First-principles data

SevenNet-0 (machine-learned potential) gives La4O3 (space group I4/mmm) (-0.5% biaxial strain in the (001) plane) an atomic volume of 19.8 Å^3/atom. PBEsol predicts that Zr3VO (space group Cmcm) (ferromagnetic order) has an atomic volume of 16.6 Å^3/atom. PET-MAD-S 1.6 (machine-learned potential) predicts that Sc2Au4Cd3 (space group P-3m1) has an atomic volume of 19.3 Å^3/atom. r2SCAN gives Mg4Ir4Ga2SiGe (space group I4mm) an atomic volume of 17.1 Å^3/atom. PBEsol gives HfMnCoRh (space group F-43m) (+1% [001] uniaxial strain) an atomic volume of 14.4 Å^3/atom. HSE06 gives Ta4SnC2As (space group P-6m2) (+1.6% (0001) biaxial strain) an atomic volume of 15.1 Å^3/atom. r2SCAN predicts that Pb2HfTiO6 (space group P4/mmm) has an atomic volume of 13.1 Å^3/atom. PET-OMat-S (machine-learned potential) gives Ti2GaN (space group P63/mmc) (+0.75% [0001] uniaxial strain) an atomic volume of 13.2 Å^3/atom. PET-MAD-S 1.6 (machine-learned potential) predicts that Ti2WCu6 (space group P6/mmm) has an atomic volume of 13.0 Å^3/atom. r2SCAN+D3(BJ) gives C12H12I4CuN2 (space group P-1) an atomic volume of 13.6 Å^3/atom. HSE06 gives TlCuTiTe3 (space group P21/m) an atomic volume of 27.7 Å^3/atom. PBEsol predicts that InGaPSb (space group P3m1) has an atomic volume of 26.8 Å^3/atom.